Within r2SCAN molecular dynamics, the O recoil in indium gallium zinc oxide (InGaZnO4) (layered, Ga/Zn-ordered structure, axes b < a < c, bonded to 1 Ga and 3 In, 182-atom cell at 0 K, kicked along [-1 0.76 0.51], 20° from pointing at a bonded neighbour, on a line that passes 0.8 Å from the In atom 2.1 Å ahead, one trajectory after a recoil of 29.7 eV) is found to have a number of surviving Ga vacancies of 0.00, a number of surviving In vacancies of 0.00, a number of surviving O vacancies of 1, a number of surviving Zn vacancies of 0.00, a total number of atoms left in interstitial, off-lattice or antisite positions of 2 and a N_repl (same-species replacements) of 1. Within r2SCAN molecular dynamics, a recoiling P atom in GaP (F-43m) (bonded to 4 Ga, 144-atom cell at 0 K, kicked along [-0.2 -1 -0.57], 29° from pointing at a bonded neighbour, on a line that passes 1.1 Å from the Ga atom 2.1 Å ahead, one trajectory after a recoil of 42.8 eV) is found to have a number of surviving Ga vacancies of 0.00, a number of surviving P vacancies of 1, a total number of atoms left in interstitial, off-lattice or antisite positions of 3, a N_repl (same-species replacements) of 0.00 and a final displacement of the primary knock-on atom of 4.2 Å.